Calculated properties

crystal & space group & system & method & remark & result \\
\hline
InSe3 & P1 & sheet, 2 layers & HSE06+D3 & - & computed band gap 1.61 eV \\
HfZrS$_{2}$Te$_{2}$ & - & substitutional Sb on the Te site (Sb$_{Te}$) in a sheet, 25% Sb-doped & hybrid DFT (HSE06) & doubtful & work function φ 5.52 eV \\
YAgSeTe & Cmm2 & neutral antisite Se on the Ag sublattice (Se$_{Ag}$), 32-atom cell, μ$_{i}$ = μ$_{i}$(pure element) & hybrid DFT (HSE06) & doubtful: it includes the strain energy of another functional's geometry & formation energy E$_{f}$ 1.66 eV \\
Sc2Zn & I4/mmm & (100) surface, 4.9 Å film & PET-OMat-S (machine-learned potential) & - & E$_{surf}$ 1.22 J m-2 \\